Computed values

formula  space group  system  method  remark  result  measured
Na2HgSiS3Se  Cm  -  DFT (PBEsol)  without LO-TO splitting  top zone-centre optical mode 534 cm-1  -
chalcopyrite silver indium telluride  -  -  HSE06 hybrid DFT  -  lattice parameter along the a axis 6.530 angstrom; cell length c 12.83 angstrom; theoretical density 5.801 g/cm3; average nearest-neighbor distance 2.811 angstrom; shortest Ag–neighbor distance in the first coordination shell 2.810 angstrom; longest Ag bond length in the first coordination shell 2.810 angstrom  a = 6.42, c = 12.59 Å (chalcopyrite, 298 K), density 6.08 g/cm³ (chalcopyrite)
Sr2Ca3Ni2  C2/m  -  r2SCAN meta-GGA  -  bulk elastic modulus 23 GPa  -
ScRh4Ga3  R-3m  -  HISS  -  calculated bandgap 0.00 eV  -
NpBr3  P63/m  -  r2SCAN meta-GGA  -  formation energy per atom -2.09 eV/atom  formation enthalpy -725 kJ/mol (hexagonal, 298 K)
Ti3Mo2Al  P4/mmm  -  DFT (PBEsol)  -  formation energy per atom -0.24 eV/atom  -
CaGe2P2  R-3m  +1.6% biaxial strain parallel to (0001)  BLYP  -  calculated bandgap 0.00 eV  -
MnAl6Sn2  P-62m  -  r2SCAN meta-GGA  -  theoretical density 4.545 g/cm3; average nearest-neighbor distance 2.549 angstrom; lattice parameter along the a axis 7.249 angstrom; cell length c 3.647 angstrom; mean distance d_avg of the 9 nearest atoms from the Sn site 2.965 angstrom  -